Simulation summary

compound	case	method	remark	thermodynamic threshold energy at 0 K [eV]
the gas-phase dissociative ionization e⁻ + Rh(MeCp)(CO)2 → Rh(CO)2 + MeCp⁺ + 2 e⁻	-	PBE0-D3(BJ)//ωB97X-D3(BJ)	not checked against measurements; a ground state's spin is unsure	11.54
reaction MoO2Cl(OH)(g) + e⁻ → MoO2Cl⁻(g) + OH(g)	-	CCSD(T)//ωB97X-D3(BJ)	not checked against measurements; some of this molecule's thresholds have a large triples correction; a ground state's spin is unsure	2.19
the gas-phase dissociative ionization e⁻ + GeHF2 → GeF2 + H⁺ + 2 e⁻	-	PBE0-D3(BJ)//ωB97X-D3(BJ)	not checked against measurements	14.67
gas-phase dissociative electron attachment e⁻ + GaMe2(OMe) → GaMe(OMe)⁻ + CH3	-	CCSD(T)//ωB97X-D3(BJ)	not checked against measurements	1.74
gas-phase dissociative electron attachment e⁻ + ZrMe3 → ZrMe2 + CH3⁻	-	B2GP-PLYP-D3(BJ)//ωB97X-D3(BJ)	not checked against measurements; a ground state's spin is unsure	3.21
gas-phase ion-pair formation e⁻ + Ru(Me-amd)2(CO) → Ru(Me-amd)(CO)⁺ + Me-amd⁻ + e⁻	Me-amd: N,N'-dimethylacetamidinato	B2GP-PLYP-D3(BJ)//ωB97X-D3(BJ)	not checked against measurements	8.64
gas-phase dissociative electron attachment e⁻ + ZnEt2(NH3) → ZnEt(NH3)⁻ (as loosely held pieces) + C2H5	-	r2SCAN-D4//ωB97X-D3(BJ)	not checked against measurements	1.98
electron-attachment-induced fragmentation of vapor-phase Si2H5Cl into Si2H5⁻ and neutral Cl	parent molecule: chlorodisilane	PBE0-D3(BJ)//ωB97X-D3(BJ)	not checked against measurements	2.68